First-principles data

| compound | system | functional | remark | ΔG° at 25 °C [kJ mol⁻¹] |
|---|---|---|---|---|
| aqueous conversion of [GeCl2(OH)2(H2O)] (trigonal bipyramidal, singlet) to [GeCl2(OH)2] (tetrahedral, singlet) | liquid water as the balancing species | ωB97M-V/SMD//B3LYP-D4 with no outer waters | not checked against measurements | -18.0 |